Calculations on Pt4Cu7 (space group P-1) with r²SCAN yield a plasma energy of 4.61 eV, a root-mean-square Fermi velocity of 4.74 ×10⁵ m/s, a resistivity–mean free path product (ρλ) of 12.2 ×10⁻¹⁶ Ω m², a lowest plasma frequency ω_p of 4.29 eV, a maximum Drude plasma frequency of 4.89 eV and a ρλ product along the best axis of 11.0 ×10⁻¹⁶ Ω m².
With r²SCAN, we obtain for La8RuPd2C (space group P2/m) a plasma energy of 1.92 eV, a root-mean-square Fermi velocity of 2.23 ×10⁵ m/s, a resistivity–mean free path product (ρλ) of 32.7 ×10⁻¹⁶ Ω m², a lowest plasma frequency ω_p of 1.45 eV, a maximum Drude plasma frequency of 2.27 eV and a ρλ product along the best axis of 24.8 ×10⁻¹⁶ Ω m².
Calculations on orthorhombic Fe1 Ir1 Rh4 (space group Pmmm, #47) with r²SCAN yield a plasma energy of 4.88 eV, a root-mean-square Fermi velocity of 3.09 ×10⁵ m/s, a resistivity–mean free path product (ρλ) of 7.32 ×10⁻¹⁶ Ω m², a lowest plasma frequency ω_p of 3.54 eV, a maximum Drude plasma frequency of 6.43 eV and a ρλ product along the best axis of 4.62 ×10⁻¹⁶ Ω m².
With r²SCAN, we obtain for cubic Ge1 Mn1 Ru1 V1 (space group F-43m, #216) a plasma energy of 1.96 eV, a root-mean-square Fermi velocity of 3.65 ×10⁵ m/s and a resistivity–mean free path product (ρλ) of 47.2 ×10⁻¹⁶ Ω m².
With r²SCAN, we obtain for tetragonal Cu4 Hf1 Si2 (space group P42/mnm, #136) a plasma energy of 4.29 eV, a root-mean-square Fermi velocity of 5.49 ×10⁵ m/s, a resistivity–mean free path product (ρλ) of 16.2 ×10⁻¹⁶ Ω m², a lowest plasma frequency ω_p of 4.22 eV, a maximum Drude plasma frequency of 4.44 eV and a ρλ product along the best axis of 15.2 ×10⁻¹⁶ Ω m².
With r2SCAN+rVV10, we obtain for Pd2PtTe6 (space group C2/m) a plasma energy of 3.38 eV, a root-mean-square Fermi velocity of 5.63 ×10⁵ m/s, a resistivity–mean free path product (ρλ) of 25.6 ×10⁻¹⁶ Ω m², a lowest plasma frequency ω_p of 2.87 eV, a maximum Drude plasma frequency of 3.74 eV and a ρλ product along the best axis of 20.7 ×10⁻¹⁶ Ω m².
With r²SCAN, we obtain for orthorhombic Y (space group Fmm2, #42) a plasma energy of 2.31 eV, a root-mean-square Fermi velocity of 2.45 ×10⁵ m/s, a resistivity–mean free path product (ρλ) of 25.1 ×10⁻¹⁶ Ω m², a lowest plasma frequency ω_p of 0.57 eV, a maximum Drude plasma frequency of 2.94 eV and a ρλ product along the best axis of 15.5 ×10⁻¹⁶ Ω m².
With r²SCAN, we obtain for monoclinic Ni3 Y1 Zn9 (space group C2/m, #12) a plasma energy of 4.18 eV, a root-mean-square Fermi velocity of 4.73 ×10⁵ m/s, a resistivity–mean free path product (ρλ) of 14.2 ×10⁻¹⁶ Ω m², a lowest plasma frequency ω_p of 3.93 eV, a maximum Drude plasma frequency of 4.49 eV and a ρλ product along the best axis of 12.8 ×10⁻¹⁶ Ω m².
With r²SCAN, we obtain for orthorhombic Ir1 Pt1 Ti2 (space group Cmmm, #65) a plasma energy of 5.14 eV, a root-mean-square Fermi velocity of 4.71 ×10⁵ m/s, a resistivity–mean free path product (ρλ) of 9.40 ×10⁻¹⁶ Ω m², a lowest plasma frequency ω_p of 5.01 eV, a maximum Drude plasma frequency of 5.29 eV and a ρλ product along the best axis of 8.63 ×10⁻¹⁶ Ω m².
Calculations on hexagonal Al1 Ge1 Mg4 Pt2 (space group P-6m2, #187) with r²SCAN yield a plasma energy of 4.75 eV, a root-mean-square Fermi velocity of 9.96 ×10⁵ m/s, a resistivity–mean free path product (ρλ) of 22.3 ×10⁻¹⁶ Ω m², a lowest plasma frequency ω_p of 1.22 eV, a maximum Drude plasma frequency of 5.75 eV and a ρλ product along the best axis of 15.4 ×10⁻¹⁶ Ω m².
Calculations on orthorhombic Ce1 Ga3 Pd1 (space group Cmcm, #63) with r²SCAN yield a plasma energy of 3.05 eV, a root-mean-square Fermi velocity of 3.95 ×10⁵ m/s, a resistivity–mean free path product (ρλ) of 22.6 ×10⁻¹⁶ Ω m², a lowest plasma frequency ω_p of 2.67 eV, a maximum Drude plasma frequency of 3.46 eV and a ρλ product along the best axis of 18.0 ×10⁻¹⁶ Ω m².
Calculations on orthorhombic La2 Pd1 Pt2 Sn3 Y1 (space group Amm2, #38) with r²SCAN yield a plasma energy of 2.61 eV, a root-mean-square Fermi velocity of 4.25 ×10⁵ m/s, a resistivity–mean free path product (ρλ) of 32.0 ×10⁻¹⁶ Ω m², a lowest plasma frequency ω_p of 2.08 eV, a maximum Drude plasma frequency of 3.21 eV and a ρλ product along the best axis of 20.6 ×10⁻¹⁶ Ω m².